First-principles data

1. orthorhombic SrHfO$_{3}$(010)/monoclinic Al$_{2}$O$_{3}$(100) heterointerface: r2SCAN+rVV10 with HSE06 band edges valence offset (film less substrate) -0.0447 eV, conduction offset (film less substrate) -0.940 eV
2. rock-salt MgO(100)/tetragonal AlInAs$_{2}$(001) [zincblende (100)] heterointerface: r2SCAN+rVV10 with HSE06 band edges valence offset (film less substrate) -2.67 eV, conduction offset (film less substrate) 2.63 eV
3. Al0.5625Ga0.4375N/Al0.125Ga0.875N on GaN(0001): HSE06+SOC electron barrier from the first layer into the second -0.518 eV, theoretical first layer's gap 4.22 eV, theoretical second layer's gap 3.47 eV
4. Pt(111)/SrMoO$_{4}$(112) (scheelite structure): r2SCAN+rVV10 with HSE06 band edges electron barrier 2.14 eV